Computed values

With DFT-PBE, we obtain for cubic SrHfO3 (Pm-3m) a theoretical E_g of 3.76 eV. Experiment gives it a band gap of 6.1 eV (cubic perovskite).
Calculations on a 2D sheet of I1 Mg1 P1 Zn1 with HSE06@PBE yield a theoretical E_g of 1.81 eV.
Calculations on Zn3SSeTe (P3m1) (+1.5% biaxial strain in the (0001) plane) with HSE06@PBE yield a theoretical E_g of 1.13 eV.
With DFT-HSE06, we obtain for the lithium tantalum oxide Li₅TaO₅ (C2/m, #12) (-1.6% uniaxial strain along [100]) a theoretical E_g of 5.23 eV.
Calculations on cotunnite-type barium hydride with LAK yield a theoretical E_g of 3.34 eV.
Calculations on I2 N2 Sr2 Ti1 (I4/mmm, #139) (at 10 GPa) with DFT-HSE06 yield a theoretical E_g of 1.15 eV.
Calculations on Al2 N1 P1 (P6̄m2, #187) with DFT (LDA) yield a theoretical E_g of 0.00 eV.
Calculations on PbZrO3 (P4mm) with DFT-PBE yield a theoretical E_g of 2.23 eV.
Calculations on AgCuSn2 (Pmm2) with LAK yield a theoretical E_g of 0.00 eV.
Calculations on epsilon-bismuth oxide (Pccn, #56) (-0.5% biaxial strain in the (100) plane) with HSE06@PBE yield a theoretical E_g of 3.30 eV. Experiment gives unstrained Bi2O3 (P21/c) a band gap of 2.8 eV (approximate).
With HSE06@PBE, we obtain for BAlAsBi (R3m) (on the lattice of BAlAsSb) a theoretical E_g of 0.95 eV.
Calculations on C1 N4 Ti5 (C2/m, #12) with DFT (LDA) yield a theoretical E_g of 0.00 eV.